First-principles data

Q: What does transition-state theory on rev-vdW-DF2//r2SCAN+rVV10 give for the reaction MoCl5 → MoCl4* + Cl* at a full inhibitor layer of aniline (bound by aniline → C6H6N* + ½ H2; 3.5 per nm²), less one molecule per cell, on W(110), with half a layer of O in threefold hollows (2×1) (1.70 nm² cell, gas at 10 Pa) (remark: not checked against measurements; a structure isn't fully relaxed; an unconfirmed saddle; its electronic state is in doubt; the product can fall back, so it assumes a further step that takes 1 s; with estimated vibrations)?
A: The log10(r_net / s⁻¹) per site at 250 °C, competing reactions neglected is -0.9, the log10(r_net / s⁻¹) per site at 400 °C, competing reactions neglected is -1.2 and the log10(r_net / s⁻¹) per site at 550 °C, competing reactions neglected is -3.3.

Task: estimate the ωB97M-V//r2SCAN+rVV10 result for the reaction Mo(PhEt)* + H2 → MoH(PhEt·H)* on hydroxylated monoclinic ZrO2(-111), with 4.5 bridging OH per nm², carrying the product of Mo(PhEt)2 → Mo(PhEt)* + PhEt (supercell area of 1.33 nm²) (remark: not checked against measurements; the path runs on past a lower product; the precursor's own reaction is doubtful).
Answer: reaction energy from the separated reactants to the adsorbed products -0.50 eV

Task: estimate the r2SCAN+rVV10 result for the reaction Si-H* + Ru(PhEt)(Et-chd) → Si-Ru(Et-chd)(PhEt·H)* (Ru(PhEt)(Et-chd) = (1-ethyl-1,4-cyclohexadiene)(ethylbenzene)ruthenium) on 4H-SiC(0001), with one H on each top Si atom (0.98 nm² cell) (remark: on the hexagonally stacked one of this polytype's two terraces).
Answer: H–C separation at the saddle point for the bond that forms 1.35 Å, Ru–Si separation at the saddle point for the bond that forms 2.42 Å, dTS(Si–H) of the bond cleaved in the reaction 2.62 Å and lower bound on the magnitude of the imaginary vibrational frequency at the transition state 293 1/cm

Q: What does optB88-vdW//r2SCAN+rVV10 give for the reaction Ru(chd)(CO)3 → C9H7O3Ru* + H* (by C-H scission, on the surface's metal atoms; Ru(chd)(CO)3 = tricarbonyl(1,3-cyclohexadiene)ruthenium) at a full inhibitor layer of aniline (bound by aniline → C6H6N* + ½ H2; 4.5 per nm²) on bare TiN(100) (1.78 nm² cell) (remark: not checked against measurements; from a constrained structure, not a true saddle)?
A: The ΔE‡ relative to the separated reactants is 4.35 eV, the transition-state energy relative to the adsorbed state is 4.97 eV and the inhibitor-induced shift in transition-state energy (inhibited minus uninhibited surface, each at its best site) is 4.51 eV.

Task: estimate the transition-state theory on r2SCAN+rVV10 result for the reaction Ru(EtCp)2 → C14H17Ru* + H* (by C-H scission; Ru(EtCp)2 = bis(ethylcyclopentadienyl)ruthenium) at a full inhibitor layer of imidazole (bound by imidazole → C3H3N2* + ½ H2; 6.1 per nm²), less one molecule per cell, on clean (111) facet of Cu (lateral cell area 1.48 nm², under 10 Pa of gas) (remark: not checked against measurements; with estimated vibrations).
Answer: Arrhenius activation energy of the reaction from the adsorbed state at 250 °C 1.99 eV, log10 of the pre-exponential factor for the reaction from the adsorbed state in s⁻¹ at 250 °C 13.9, log k (base 10, k in s⁻¹) for the surface reaction from the adsorbed state at 250 °C -5.3, base-10 logarithm of the reverse rate coefficient in s⁻¹ at 250 °C 3.0 and log10 of the reaction probability per surface collision at 250 °C -17.1

Task: estimate the transition-state theory on HSE06-D3(BJ)//r2SCAN+rVV10 result for tricarbonyl(trimethylenemethane)ruthenium adsorbed on a full inhibitor layer of bis(dimethylamino)dimethylsilane (bound by SiMe2(NMe2)2 + H* → SiC4H12N* + C2H7N; 2.0 per nm²), less one molecule per cell, on amorphous MoO₃ with 4.1 OH/nm² (model of the native oxide on Mo) (lateral cell area 1.46 nm², under 10 Pa of gas) (remark: not checked against measurements; one patch of a glass that a learned potential made; the reference layer relaxed to a lower form; with estimated vibrations).
Answer: log10 of the fractional coverage of physisorbed or chemisorbed intact molecules in equilibrium with the gas at 250 °C, not counting reactions -5.1

Q: What does transition-state theory on optB88-vdW//r2SCAN+rVV10 give for tetrakis(dimethylamido)hafnium adsorbed on a full inhibitor layer of butanal (bound by butanal → C4H7O* + ½ H2; 5.4 per nm²), less one molecule per cell, on clean (111) facet of Pt (lateral cell area 1.67 nm², under 10 Pa of gas) (remark: not checked against measurements; the reference layer relaxed to a lower form; with estimated vibrations)?
A: The log10 of the fractional coverage of physisorbed or chemisorbed intact molecules in equilibrium with the gas at 250 °C, not counting reactions is -7.1.

Task: estimate the transition-state theory on rev-vdW-DF2//r2SCAN+rVV10 result for the reaction CoCp(CO)2 → Co(C5H5)(CO)* + CO* (CoCp(CO)2 = dicarbonyl(cyclopentadienyl)cobalt) at a full inhibitor layer of aniline (bound by aniline → C6H6N* + ½ H2; 2.0 per nm²), less one molecule per cell, on clean (0001) facet of Co (lateral cell area 1.47 nm², under 10 Pa of gas) (remark: not checked against measurements; from a constrained structure, not a true saddle; with estimated vibrations).
Answer: Arrhenius activation energy of the reaction from the adsorbed state at 250 °C 0.12 eV, log k (base 10, k in s⁻¹) for the surface reaction from the adsorbed state at 250 °C 12.0, base-10 logarithm of the reverse rate coefficient in s⁻¹ at 250 °C 6.0 and log10 of the reaction probability per surface collision at 250 °C 0.0

Q: What does optB88-vdW//r2SCAN+rVV10 give for the reaction MoCl5 → MoCl4* + Cl* at a full inhibitor layer of aniline (bound by aniline → aniline*; 1.3 per nm²) on clean (111) facet of Ir (supercell area of 1.59 nm²) (remark: not checked against measurements)?
A: The ΔE‡ relative to the separated reactants is -3.43 eV, the transition-state energy relative to the adsorbed state is 0.40 eV, the inhibitor-induced shift in transition-state energy (inhibited minus uninhibited surface, each at its best site) is -0.25 eV and the reaction energy from the separated reactants to the adsorbed products is -4.62 eV.

Task: estimate the transition-state theory on r2SCAN+rVV10 result for tris(tert-butoxy)(hydroxy)silane adsorbed on a full inhibitor layer of (dimethylamino)trimethylsilane (bound by SiMe3(NMe2) → SiC5H14N* + ½ H2; 1.9 per nm²), less one molecule per cell, on clean (0001) facet of Ru (lateral cell area 1.57 nm², under 10 Pa of gas) (remark: not checked against measurements; with estimated vibrations).
Answer: log10 of the fractional coverage of physisorbed or chemisorbed intact molecules in equilibrium with the gas at 250 °C, not counting reactions -5.4

Task: estimate the transition-state theory on HSE06-D3(BJ)//r2SCAN+rVV10 result for HfCl4 adsorbed on a full inhibitor layer of (tert-butyl)(dimethylamino)dimethylsilane (bound by SiMe2(tBu)(NMe2) + H* → SiC6H15* + C2H7N; 2.1 per nm²) on non-crystalline SiO₂ with 4.1 surface OH groups per square nanometer (lateral cell area 1.45 nm², under 10 Pa of gas) (remark: not checked against measurements; one patch of a glass that a learned potential made; the slab has a lower form; with estimated vibrations).
Answer: log10 of the fractional coverage of physisorbed or chemisorbed intact molecules in equilibrium with the gas at 250 °C, not counting reactions -5.5

Q: What does r2SCAN+rVV10 give for H2 adsorbed on β-Si3N4(0001) with 6.0 OH and 6.0 NH per nm², carrying the product of O-H* + Ru(dmpd)2 → O-Ru(dmpd)* + Hdmpd (supercell area of 1.50 nm²) (remark: the precursor's own reaction is doubtful; the slab has a lower form)?
A: The supercell dipole moment change due to adsorption, positive when the positive end points to the vacuum is 0.29 e Å, the ΔE_ZPE of adsorption is 0.17 eV and the entropy change upon adsorption within the harmonic approximation, T = 250 °C, p = 1 bar is -127 J/(mol K).

Task: estimate the transition-state theory on r2SCAN+rVV10 result for the reaction MoO2Cl2 → MoO2Cl* + Cl* (opening one of the surface's Si-Si bonds) on Si(100)-(2×1), with one H on each dimer atom (1.18 nm² cell, gas at 10 Pa) (remark: this method missed its lab check on sticking probabilities; a lower path may exist; a lower, reacted state exists; a spin crossing wasn't calculated; other bonds change too; the product can fall back, so it assumes a further step that takes 1 s; with estimated vibrations).
Answer: log10(r_net / s⁻¹) per site at 150 °C, competing reactions neglected -14.7, log10(r_net / s⁻¹) per site at 250 °C, competing reactions neglected -14.5, log10(r_net / s⁻¹) per site at 350 °C, competing reactions neglected -14.3 and log10(r_net / s⁻¹) per site at 450 °C, competing reactions neglected -14.2

Task: estimate the transition-state theory on HSE06-D3(BJ)//r2SCAN+rVV10 result for the reaction O-H* + HfCp(OMe)3 → O-Hf(C5H5)(OMe)2* + MeOH (HfCp(OMe)3 = (cyclopentadienyl)trimethoxohafnium) at a full inhibitor layer of aniline (bound by aniline + OH* → C6H6N* + H2O; 4.2 per nm²) on non-crystalline HfO₂ with 6.7 surface OH groups per square nanometer (lateral cell area 1.19 nm², under 10 Pa of gas) (remark: not checked against measurements; a surface atom is drawn up, over an unknown barrier; an unconfirmed saddle; one patch of a glass that a learned potential made; with estimated vibrations).
Answer: log10(r_net / s⁻¹) per site at 150 °C, competing reactions neglected -27.9, log10(r_net / s⁻¹) per site at 250 °C, competing reactions neglected -24.0 and log10(r_net / s⁻¹) per site at 350 °C, competing reactions neglected -21.3

Q: What does r2SCAN+rVV10 give for the reaction Ru(EtCp)2 → Ru(EtCp)* + EtCp* (Ru(EtCp)2 = bis(ethylcyclopentadienyl)ruthenium) at a full inhibitor layer of aniline (bound by aniline → C6H6N* + ½ H2; 3.0 per nm²) on clean (111) facet of Rh (supercell area of 0.99 nm²) (remark: not checked against measurements; an unconfirmed saddle; crowded by its periodic images; r2SCAN+rVV10's magnetism here may be an artefact; the inhibitors move aside, over an unknown barrier)?
A: The transition-state energy relative to the adsorbed state is 4.05 eV.

Task: estimate the rev-vdW-DF2//r2SCAN+rVV10 result for the reaction Hf(NMe2)4 → C8H23HfN4* + H* (by C-H scission, on the surface's metal atoms; Hf(NMe2)4 = tetrakis(dimethylamido)hafnium) on uncovered cubic TaN(100) in a distorted form (supercell area of 1.54 nm²) (remark: r2SCAN+rVV10 missed its lab check on barriers; a structure isn't fully relaxed; its electronic state is in doubt; the ideal slab's distortion is peculiar to this cell).
Answer: ΔE‡ relative to the separated reactants -2.83 eV